| compound | symmetry | system | method | remark | result |
|---|---|---|---|---|---|
| AlGa2ZnCa | I-4m2 | -1.5% biaxial strain in the (001) plane | PET-OMAD-S (machine-learned potential) | - | volume 18.4 A^3/atom |
| Al2MgSe3S | Cm | - | LDA | doubtful | hole effective mass (harmonic mean over directions) 0.787 m0 |
| AlLa2Ge | Amm2 | - | r²SCAN | - | ΔEf -0.74 eV per atom |
| MnCu2SiSe4 | I-42m | +1.6% biaxial strain in the (001) plane | rMGGAC | - | highest spin moment of any atom 4.472 μB |
| AlAsO4 | F-43m | - | r2SCAN+rVV10 | - | calculated smallest direct gap 4.921 eV |
| Ga2AuLa3 | P4/mmm | -0.75% biaxial strain in the (001) plane | GGA-PBEsol | - | DOS near EF (about ±0.2 eV) 0.869 states/eV per atom; E(ε) − E(0) 0.654 meV per atom; direction-averaged in-plane stress σip (positive for tension) -0.398 GPa |
| L12 GaFe3 | - | - | HSE03 | - | softest optical mode frequency at q = 0 (negative if unstable) 191.2 cm-1 |
| HgCd5O6 | C2/m | - | HSE | doubtful | calculated electronic band gap 0.29 eV |
| HfSeTe | P3m1 | - | rVV10 | - | volume 28.6 A^3/atom |
| InRh2Co | Fm-3m | - | r²SCAN | - | volume 14.7 A^3/atom |
| Zn2IrCd | I-4m2 | - | WC | - | calculated electronic band gap 0.00 eV |
| Cr3V2 | I4/mmm | - | r2SCAN+rVV10 | - | ΔEf 0.05 eV per atom |